{"compound": "zinc blende ZnSe", "system": "vacancy–N complex (v_Se–N_Se), charge +1, atom: Se with 4 Zn at 2.37 to 2.50 Å, 4.0 Å from the defect", "method": "PBEsol ΔSCF on r²SCAN geometries", "remark": "such values missed their lab check, which had only other elements", "Se 3d XPS chemical shift relative to the defect-free host [eV]": 0.49}
{"compound": "(0001) surface of β-Si3N4 terminated by NH2 (6.0 nm⁻²) and NH (6.0 nm⁻²)", "system": "etch step (*N)2(*NH)Si(CH3) + HF(g) → (*N)2(*NH)SiF + CH4(g) (HF replacing CH3), in-plane cell area of 1.50 nm²", "method": "HSE06-D3(BJ)//r²SCAN+rVV10 with a CCSD(T) cluster correction", "remark": "r2SCAN+rVV10 missed its lab check on barriers; a higher saddle may lie on the way", "activation barrier relative to the adsorbed reactants [eV]": 2.49, "TS energy relative to isolated reactants [eV]": 1.78, "energy barrier for the back reaction from the adsorbed product complex [eV]": 3.69}
{"compound": "a-HfO2 with an areal OH density of 6.7 nm⁻²", "system": "recoil ejection of Hf(OH) from the surface, outward momentum normal to the surface imparted to the entire Hf(OH) moiety, attached via 5 Hf–O bonds with its Hf lying 3.64 Å beneath the topmost atom, 1.19 nm² simulation cell, 0 K", "method": "r²SCAN molecular dynamics", "remark": "not checked against measurements; a learned potential made the glass", "estimated outward kinetic energy of the ejected HfO(OH)3 after a recoil of 24.37 eV [eV]": 2.84, "estimated outward kinetic energy of the ejected HfO(OH)3 after a recoil of 28.14 eV [eV]": 5.80}
{"compound": "gaseous SeCl(OtBu)", "system": "name: (tert-butoxo)chloroselenium", "method": "r²SCAN-D4//ωB97X-D3(BJ)", "remark": "not checked against measurements", "ionisation energy (vertical) [eV]": 8.40, "adiabatic electron affinity [eV]": 1.80, "vertical detachment energy (VDE) of the anion [eV]": 3.13}
{"compound": "the reaction Ni(CH2CHCH2)2* → Ni(CH2CHCH2)(CH2CHCH)* + H* on Ni-terminated δ-Ni2Si(100) (axes b < a < c) precovered with 2.9 CH2CHCH2 per nm²", "system": "1.05 nm² cell", "method": "RPBE//rev-vdW-DF2", "remark": "the layer rearranges into a higher form than its reference, and a lower one may exist; it binds differently on the clean surface", "change in apparent activation energy relative to the clean surface, both measured from the gas phase [eV]": 2.93}
{"compound": "gas-phase dissociative ionization e⁻ + Co(acac)(CO) → Co(CO) + acac⁺ (rearranged) + 2 e⁻", "system": "acac: acetylacetonato", "method": "ωB97M-V//ωB97X-D3(BJ)", "remark": "not checked against measurements; spin-contaminated", "thermochemical onset at 0 K [eV]": 12.79}
{"compound": "(101) face of alpha-cristobalite SiO2 carrying 4.9 hydroxyls per square nanometre as single silanols", "system": "N atom (in a molecule with no bond to the surface; bonded to 2 C and Zr; one of 4 alike) of intact adsorbed Zr(NMe2)4, adsorbed at an areal density of 0.61/nm²", "method": "r²SCAN+rVV10", "remark": "at best metastable, as a reacted form is lower", "length of the N–C bond [angstrom]": 1.45, "length of the N–Zr bond [angstrom]": 2.02, "height relative to the topmost heavy atom of the surface before adsorption [angstrom]": 2.7}
{"compound": "oxidation of the Ge–Si bond in Ge(SiH3)3-SiH3 (a cluster model of SiGe) by aqueous H2O2 in the presence of NH3", "system": "3 more explicit waters, c(etchant) = 1 mol/L, etchant preassembled, oxidation in multiple steps", "method": "PBE0-D3(BJ)/SMD//B3LYP-D4", "remark": "this method missed its lab check", "reactant-complex free energy at 25 °C, referenced to the free reactants [kJ/mol]": 28.2, "Gibbs free energy change at 25 °C from the separated reactants to transition state 1 (Si-O bond-forming step) [kJ/mol]": 59.4, "G(INT1) − G(separated reactants) at 25 °C with the bond intact [kJ/mol]": 53.4, "ΔG(isolated reactants → transition state 2) for cleavage of the Ge–Si bond at 25 °C [kJ/mol]": 63.7, "free-energy change at 25 °C from the separated reactants to the second intermediate (in which the bond is broken and the site left vacant) [kJ/mol]": 41.3, "G_rel(TS3) referenced to separated reactants, Ge-O bond making and O-O bond breaking, 25 °C [kJ/mol]": 67.1}
{"compound": "clean Si(001)-2×1 with the top atomic layer made of P", "system": "neutral In atom on Si's site, simulation cell of area 2.36 nm²", "method": "RPBE//r²SCAN+rVV10", "remark": "r2SCAN+rVV10 missed its lab check; includes a rearrangement of the surface", "layer-9-to-layer-3 segregation energy at an under-row site, negative for favourable segregation [eV]": 0.27}
{"compound": "pre-reaction complex of the gas-phase ligand exchange MoF5 + SiH(CH3)3 → MoHF4 + SiF(CH3)3", "system": "spin doublet", "method": "ωB97X-D3(BJ)", "d(Mo–F) for the bond broken by the reaction [angstrom]": 1.89, "Mayer bond index of the Mo-F bond that the reaction cleaves": 0.83, "d(Si–H) for the bond broken by the reaction [angstrom]": 1.54, "Mayer bond index of the Si-H bond that the reaction cleaves": 0.58, "Mo-H internuclear distance for the bond formed in going from reactants to products [angstrom]": 1.94, "Mo-H Mayer bond order (bond formed by the reaction)": 0.34}
{"compound": "Ir(111) with no preadsorbed species", "system": "band of the rock of CH3 bonded to O (2 modes per cell) at the reacting site before the step OMe* + H* → MeOH (earlier: MeOH dissociates at a bond to H), simulation cell of 1.0 nm²", "method": "rev-vdW-DF2", "remark": "not checked against measurements", "infrared intensity per cell for polarization perpendicular to the surface [km/mol]": 7.0}
{"compound": "reaction Ru(cymene)(chd)* → Ru(cymene)* + chd* on Ru(0001) precovered with 10.1 H per nm²", "system": "1.59 nm² cell, chd: 1,3-cyclohexadiene, cymene: p-cymene", "method": "optB88-vdW//rev-vdW-DF2", "remark": "the same calculation in rev-vdW-DF2 missed its lab check on clean surfaces' barriers; the layer rearranges into a higher form than its reference, and a lower one may exist; the search may have missed a lower arrangement of the layer; the path may rise further; any barrier to entering the layer is left out; only an estimate, as no saddle converged", "E_TS relative to the gas-phase reactant [eV]": -0.15}
{"compound": "reaction Cu(hfac)(cod)* → Cu(hfac)* + cod* on Al-terminated θ-CuAl2(001) precovered with 1.6 CH3CH(CH2)CH3 per nm²", "system": "1.83 nm² cell, cod: 1,5-cyclooctadiene, hfac: hexafluoroacetylacetonate", "method": "harmonic transition-state theory on r²SCAN+rVV10//rev-vdW-DF2", "remark": "the same calculation in rev-vdW-DF2 missed its lab check on clean surfaces' barriers; the surface itself rearranges; an adsorbed state may be short-lived; it may split as it lands; the layer has a lower arrangement that the search missed; the saddle has no imaginary mode on a rigid slab; the layer rearranges into a lower form than its reference; may be too fast, as any rise to the separated fragments isn't counted; further bonds break past the saddle", "log₁₀ of the forward rate constant k_f (s⁻¹) at 200 °C": -1.6, "log₁₀ of the forward rate constant k_f (s⁻¹) at 300 °C": 1.0, "log₁₀ of the forward rate constant k_f (s⁻¹) at 400 °C": 2.9}
{"compound": "amorphous In-Ga-Zn-O (In:Ga:Zn = 3:1:1)", "system": "In atom (bonded to 5 O; to 6 O without the defect; 2.62 Å from the defect) at an O vacancy holding one H (charge +1; as H on metal; the missing O was bonded to 4 In; nearest metals In at 2.1 Å, In at 2.2 Å, In at 2.6 Å, In at 2.6 Å and In at 3.7 Å)", "method": "HSE06 on r²SCAN geometries", "remark": "such values missed their lab check, which had only other elements; a learned potential made the glass", "¹¹⁵In quadrupole coupling C_Q (eQV_zz/h) [MHz]": -212}
{"compound": "C dangling bond back-bonded to three Si atoms near the interface of SiO2 on the polar faces of 4H-SiC (model 2)", "system": "0.8 Å into the 4H-SiC from interface 2, the C face, (000-1), of 4H-SiC against SiO2, total charge 0, reaction: C• + H2 → C-H + H", "method": "LC-ωPBE", "remark": "one path at one site in one model; the same calculation in HSE06 missed its lab check", "apparent reaction barrier measured from the isolated neutral dangling bond and gaseous H2 [eV]": 1.03, "final-state energy on the reaction path, measured from the unreacted neutral dangling bond and isolated H2 [eV]": 0.72, "total-energy change from separated reactants to separated products [eV]": 0.02}
{"compound": "Ta_Mo defect in freestanding single-layer 2H-MoS2 at −2% biaxial strain", "method": "rev-vdW-DF2", "remark": "such values missed their lab check", "(-1/0) CTL above the VBM [eV]": 0.48, "(-1/0) CTL below the CBM [eV]": 1.33, "position of the 0/-1 defect transition level relative to E_vac [eV]": -5.58}